Simulation summary

- a single Mg adatom at a B step (with a triangular microfacet) of Ir(111): transition-state theory on RPBE with r2SCAN+rVV10's prefactor (remark: the same calculation in r2SCAN+rVV10 missed its lab check on barriers) Γ$_{hop}$ per path on the terrace at 25 °C 2.8e+10 s⁻¹, Γ$_{hop}$ per path on the terrace at 100 °C 7.3e+10 s⁻¹